## Ga-Zn-O in the amorphous phase (Ga:Zn at. ratio 1:5), Zn atom (neighbours O at 1.93, 1.99, 2.02 and 2.05 Å; nearest metal Zn at 2.96 Å; 2.33 Å from the defect) at interstitial H (charge +1; as a hydroxyl; nearest metals Zn at 2.3 Å, Zn at 2.4 Å, Zn at 2.5 Å, Zn at 2.7 Å and Zn at 2.7 Å)
r²SCAN results
remark: such values missed their lab check; a learned potential made the glass; includes a lasting rearrangement of the glass
quadrupole coupling C_Q of ⁶⁷Zn: 32.6 MHz
field-gradient asymmetry η: 0.30

## amorphous In-Zn oxide (In:Zn = 1:1), Zn atom (bonded to 4 O; 3.35 Å from the defect) at an O vacancy holding two H (charge 0; as two H on metals; the missing O was bonded to 4 In; nearest metals In at 2.1 Å, In at 2.1 Å, In at 2.3 Å, In at 2.5 Å and In at 3.5 Å)
r²SCAN results
remark: such values missed their lab check; a learned potential made the glass; includes a lasting rearrangement of the glass
quadrupole coupling C_Q of ⁶⁷Zn: 10.8 MHz
field-gradient asymmetry η: 0.81

## In-Ga-Zn oxide (amorphous, 5:1:3 metal atomic ratio), Zn atom (bonded to 3 O; to 4 O without the defect; 2.54 Å from the defect) at an O vacancy (charge +2; the missing O was bonded to 1 Ga and 2 Zn; nearest metals Zn at 2.4 Å, Zn at 2.5 Å, Ga at 2.7 Å, In at 2.9 Å and Ga at 3.4 Å)
r²SCAN results
remark: such values missed their lab check; a learned potential made the glass
quadrupole coupling C_Q of ⁶⁷Zn: 57.5 MHz
field-gradient asymmetry η: 0.26

## amorphous InGaZnO4 of low density (5.24 g/cm³), Zn atom (bonded to 4 O; 3.52 Å from the defect) at an O vacancy holding one H (charge +1; as H on metal; the missing O was bonded to 1 In, 2 Ga and 1 Zn; nearest metals Ga at 2.0 Å, Ga at 2.0 Å, Zn at 2.1 Å, In at 2.4 Å and Zn at 3.7 Å)
HSE06 on r2SCAN geometries results
remark: such values missed their lab check; a learned potential made the glass; the structure isn't a minimum in HSE06
quadrupole coupling C_Q of ⁶⁷Zn: 19.8 MHz

## In-Ga-Zn oxide (amorphous, 3:1:1 metal atomic ratio), Zn atom (bonded to 5 O at 1.92 to 2.28 Å), defect-free, melt-quenched sample 1
HSE06 on r2SCAN geometries results
remark: such values missed their lab check; a learned potential made the glass
quadrupole coupling C_Q of ⁶⁷Zn: -22.1 MHz

## In-Ga-Zn oxide (amorphous, 1:2:1 metal atomic ratio), Zn atom (bonded to 4 O; 3.69 Å from the defect) at interstitial H (charge -1; as H on metal; nearest metals Ga at 1.7 Å, In at 2.1 Å, In at 2.4 Å, Zn at 2.8 Å and In at 3.0 Å)
r²SCAN results
remark: such values missed their lab check; a learned potential made the glass; usually not the lowest form at this charge; includes a lasting rearrangement of the glass
quadrupole coupling C_Q of ⁶⁷Zn: -21.2 MHz
field-gradient asymmetry η: 0.71

## In-Zn-O in the amorphous phase (In:Zn at. ratio 1:5), Zn atom (bonded to 5 O; to 4 O without the defect; 3.49 Å from the defect) at an O vacancy holding two H (charge +2; as one H on metal and a hydroxyl; the missing O was bonded to 3 In; nearest metals In at 2.1 Å, In at 2.2 Å, In at 2.9 Å, Zn at 3.5 Å and In at 3.6 Å)
HSE06 on r2SCAN geometries results
remark: such values missed their lab check; a learned potential made the glass
quadrupole coupling C_Q of ⁶⁷Zn: 27.8 MHz

## Ga-Zn-O in the amorphous phase (Ga:Zn at. ratio 2:1), Zn atom (bonded to 4 O at 1.94 to 2.01 Å), defect-free, melt-quenched sample 2
r²SCAN results
remark: such values missed their lab check; a learned potential made the glass
quadrupole coupling C_Q of ⁶⁷Zn: 18.3 MHz
field-gradient asymmetry η: 0.46

## amorphous In-Ga-Zn oxide (In:Ga:Zn = 1:1:4), Zn atom (bonded to 3 O; to 4 O without the defect; 2.42 Å from the defect) at interstitial H (charge -1; as a hydroxyl; nearest metals Zn at 2.4 Å, Zn at 2.6 Å, Zn at 2.6 Å, Ga at 2.7 Å and In at 2.7 Å)
r²SCAN results
remark: such values missed their lab check; a learned potential made the glass; the structure isn't a minimum in HSE06; it may ionize in a larger cell; metals trap two of the electrons, and in HSE06 such forms are almost never as stable as charge +1
quadrupole coupling C_Q of ⁶⁷Zn: 29.0 MHz
field-gradient asymmetry η: 0.83

## In-Ga-Zn oxide (amorphous, 5:1:6 metal atomic ratio), Zn atom (bonded to 5 O at 1.98 to 2.29 Å), defect-free, melt-quenched sample 3
HSE06 on r2SCAN geometries results
remark: such values missed their lab check; a learned potential made the glass
quadrupole coupling C_Q of ⁶⁷Zn: 20.6 MHz

## In-Ga-Zn oxide (amorphous, 1:3:6 metal atomic ratio), Zn atom (bonded to 5 O; 3.74 Å from the defect) at interstitial H (charge -1; as a hydroxyl; nearest metals Zn at 2.4 Å, Zn at 2.4 Å, Zn at 2.6 Å, Ga at 2.7 Å and Ga at 2.8 Å)
r²SCAN results
remark: such values missed their lab check; a learned potential made the glass; metals trap two of the electrons, and in HSE06 such forms are almost never as stable as charge +1; includes a lasting rearrangement of the glass
quadrupole coupling C_Q of ⁶⁷Zn: 10.9 MHz
field-gradient asymmetry η: 0.88

## amorphous In-Ga-Zn oxide (In:Ga:Zn = 4:2:3), Zn atom (bonded to 4 O at 1.89 to 2.04 Å), defect-free, quenched sample 1
LAK on r2SCAN geometries results
remark: such values missed their lab check; a learned potential made the glass
quadrupole coupling C_Q of ⁶⁷Zn: 19.6 MHz

## In-Ga-Zn oxide (amorphous, 1:1:2 metal atomic ratio), Zn atom (bonded to 4 O at 1.91 to 2.10 Å), defect-free, melt-quenched sample 2
r²SCAN results
remark: such values missed their lab check; a learned potential made the glass
quadrupole coupling C_Q of ⁶⁷Zn: 37.1 MHz
field-gradient asymmetry η: 0.81

## amorphous Ga-Zn oxide (Ga:Zn = 1:2), Zn atom (bonded to 4 O; 3.73 Å from the defect) at an O vacancy holding one H (charge -1; as H on metal; the missing O was bonded to 1 Ga and 3 Zn; nearest metals Zn at 1.5 Å, Zn at 1.6 Å, Zn at 1.8 Å, Zn at 2.0 Å and Zn at 3.3 Å)
LAK on r2SCAN geometries results
remark: such values missed their lab check; a learned potential made the glass; metals trap two of the electrons, and in HSE06 such forms are almost never as stable as charge +1
quadrupole coupling C_Q of ⁶⁷Zn: 12.2 MHz

## In-Ga-Zn oxide (amorphous, 2:1:1 metal atomic ratio), Zn atom (bonded to 5 O; 3.18 Å from the defect) at interstitial H (charge -1; as a hydroxyl; nearest metals In at 2.6 Å, In at 2.7 Å, Zn at 2.8 Å, Ga at 2.8 Å and Zn at 3.2 Å)
HSE06 on r2SCAN geometries results
remark: such values missed their lab check; a learned potential made the glass; it may ionize in a larger cell; metals trap two of the electrons, and in HSE06 such forms are almost never as stable as charge +1
quadrupole coupling C_Q of ⁶⁷Zn: -20.3 MHz

## In-Ga-Zn oxide (amorphous, 1:4:1 metal atomic ratio), Zn atom (bonded to 5 O at 1.92 to 2.25 Å), defect-free, melt-quenched sample 2
r2SCAN with semicore states results
remark: such values missed their lab check; a learned potential made the glass; the sign means little, as η is near 1
quadrupole coupling C_Q of ⁶⁷Zn: 11.6 MHz

## amorphous In-Zn oxide (In:Zn = 1:2), Zn atom (bonded to 4 O; 3.55 Å from the defect) at an O vacancy holding one H (charge +1; as H on metal; the missing O was bonded to 2 In and 2 Zn; nearest metals Zn at 2.0 Å, Zn at 2.1 Å, In at 2.1 Å, In at 2.4 Å and Zn at 3.4 Å)
HSE06 on r2SCAN geometries results
remark: such values missed their lab check; a learned potential made the glass; the sign means little, as η is near 1
quadrupole coupling C_Q of ⁶⁷Zn: 20.2 MHz

## In-Ga-Zn oxide (amorphous, 2:1:2 metal atomic ratio), Zn atom (bonded to 4 O at 1.89 to 2.01 Å), defect-free, melt-quenched sample 1
r2SCAN with semicore states results
remark: such values missed their lab check; a learned potential made the glass
quadrupole coupling C_Q of ⁶⁷Zn: 27.9 MHz